Calculated properties

| Compound | Symmetry | experiment | Theory | Result |
|---|---|---|---|---|
| cesium chromium fluoride (CsCrF₃) | #152 | - | r2SCAN+rVV10 | calculated minimum direct energy gap 1.32 eV |
| Ba1 S1 Se1 | #9 | - | HSE | calculated minimum direct energy gap 2.21 eV |
| InAlS3 | R3m | - | HSE | calculated minimum direct energy gap 2.81 eV |
| Cd1 Cl6 Fe2 O1 | #148 | - | r2SCAN+U | calculated minimum direct energy gap 2.94 eV |
| Cl4 F2 K2 V1 | #12 | - | r2SCAN+rVV10 | calculated minimum direct energy gap 1.23 eV |
| P2 S6 Tl2 | #71 | - | r2SCAN+rVV10 | calculated minimum direct energy gap 1.93 eV |
| K3P11 | Pbcn | - | HSE | calculated minimum direct energy gap 2.78 eV; ρ 1.90 g/cc; energy above the convex hull of competing phases -22 meV/atom |
| β-TeI | C2/m | TeI (α, P-1): band gap 1.32 eV (single crystal, 300 K, direct, optical absorption) | HSE | calculated minimum direct energy gap 1.49 eV |